PBEsol gives CoNiSi4 (R-3m, rhombohedral) a length of lattice vector a of 3.769 angstrom, a cell length c of 18.50 angstrom, a D_calc of 5.034 g/cm^3, a mean nearest-neighbour (NN) spacing of 2.290 angstrom and a closest atom–atom distance of 2.275 angstrom.